First-principles data

Within r2SCAN+rVV10, ordered Ta1.75Nb0.25W in Immm, orthorhombic is found to have a ρ of 17.02 g cm⁻³, a formation energy with respect to competing phases of 16 meV atom⁻¹, a cohesive energy of 8.29 eV/atom and a N(E_F) of 0.90 per eV per atom.
Within r2SCAN+rVV10, Lu2BaO4 in Pnma, orthorhombic is found to have a ρ of 8.92 g cm⁻³, a formation energy with respect to competing phases of -9 meV atom⁻¹ and a cohesive energy of 6.91 eV/atom.
Within r2SCAN+rVV10, Nb3N2 in Immm, orthorhombic is found to have a ρ of 8.29 g cm⁻³, a formation energy with respect to competing phases of 93 meV atom⁻¹, a cohesive energy of 7.12 eV/atom and a N(E_F) of 0.55 per eV per atom.
Lu17Al6TcO36 in P1 was studied in r²SCAN, where its ρ equals 8.60 g cm⁻³, its formation energy with respect to competing phases equals 63 meV atom⁻¹ and its cohesive energy equals 6.97 eV/atom.
Within r2SCAN+rVV10, Ga2In2CdP4Se in R3m, rhombohedral is found to have a ρ of 4.79 g cm⁻³, a formation energy with respect to competing phases of 54 meV atom⁻¹ and a cohesive energy of 3.40 eV/atom.
MoBi6O12 in R-3, rhombohedral was studied in r²SCAN, where its ρ equals 8.75 g cm⁻³, its formation energy with respect to competing phases equals 31 meV atom⁻¹ and its cohesive energy equals 4.29 eV/atom.
LiTiVO4 in P4322 was studied in r2SCAN+U, where its ρ equals 3.85 g cm⁻³ and its formation energy with respect to competing phases equals -6 meV atom⁻¹.
As measured, In2CdSe4 (I-4) has a density of 5.54 g/cm³ (β). defect chalcopyrite In2CdSe4 was studied in r2SCAN+rVV10, where its ρ equals 5.46 g cm⁻³, its formation energy with respect to competing phases equals -25 meV atom⁻¹ and its cohesive energy equals 3.20 eV/atom.